Calculated properties

G0W0@ωB97X-D3(BJ)//ωB97X-D3(BJ) run on gaseous Si(CF3)Cl, name: chloro(trifluoromethyl)silicon (remark: not checked against measurements) finished: vertical ionization energy from occupied level 11 (counted from the HOMO, degenerate levels as one) = 23.4 eV, vertical ionization energy from occupied level 12 (counted from the HOMO, degenerate levels as one) = 26.1 eV, vertical ionization energy from occupied level 13 (counted from the HOMO, degenerate levels as one) = 38.0 eV, vertical ionization energy from occupied level 14 (counted from the HOMO, degenerate levels as one) = 40.5 eV